Compound, Symmetry, Method, Result
MnYH8, No. 225, DFT (PBEsol), largest atomic moment 0.12 μB; magnetisation 0.03 T; size of the spin polarisation at Fermi level 89 %; lead of parallel spins over the best other order 4 meV per magnetic atom
elpasolite LaNaCs2F6, -, r2SCAN meta-GGA, density 4.54 g/cm³; energy above competing phases 21 meV/atom; cohesive energy 4.70 eV/atom
potassium uranate (K2UO4), No. 139, r2SCAN+rVV10, "highest vibration at Γ, without the longitudinal shift 691 cm⁻¹; frequency of the strongest infrared line 473 cm⁻¹; share of the strongest infrared line in the strength of all 64 %; strength of the strongest infrared line 4272 km/mol per formula unit; strength per volume of all the infrared lines 54.43 km/mol per Å³"
ScBC, No. 194, r2SCAN+rVV10, magnetic moment 0.00 μB per atom